an O vacancy with 2 N in place of 2 O beside it near the interface of amorphous SiO2 on β-Ga2O3(-201), 1.0 Å into the β-Ga2O3 from interface 1 by HSE06 (remark: one site in one model; this method missed its lab check) → Fermi-contact term A_iso for N-14, atom of highest spin density, q = +1 26.7 MHz
N_O + F near the interface of amorphous Al2O3 on amorphous InGaZnO4, 0.2 Å into the a-InGaZnO4 from interface 1 by HSE06 (remark: one site in one model; its depth differs with its charge; this method missed its lab check) → Fermi-contact term A_iso for N-14, atom of highest spin density, q = +1 28.2 MHz
a Ga vacancy near the interface of SiO2 on the polar faces of GaN, 6.0 Å into the GaN from interface 1, the Ga face, (0001), of GaN against SiO2, at a site bonded to 4 N by HSE06 (remark: one site in one model; the defect moves or rebonds away from this site; this method missed its lab check) → Fermi-contact term A_iso for N-14, atom of highest spin density, q = +2 65.6 MHz
a Ga vacancy with added 2 H near the interface of Al2O3 on GaN(0001), 0.8 Å into the GaN from interface 1, the Ga face, (0001), of GaN against Al2O3 by HSE06 (remark: one site in one model; this method missed its lab check) → Fermi-contact term A_iso for N-14, atom of highest spin density, q = 0 31.2 MHz
N dangling bond (backed by two Si) with added H near the interface of SiO2 on Si3N4 (model 2), 1.6 Å into the a-Si3N4 from interface 2 by HSE06 (remark: one site in one model; this method missed its lab check) → Fermi-contact term A_iso for N-14, atom of highest spin density, q = +1 27.9 MHz